First-principles data

We ran r2SCAN meta-GGA on ScRu3Au [Pmma] and found that its average volume per atom is 15.5 Å³/atom.
We ran DD-r2SCANH with spin-orbit coupling on silver(I) selenate [Fddd] and found that its DD-r2SCANH minimum direct gap minus fundamental gap is 0.13 eV.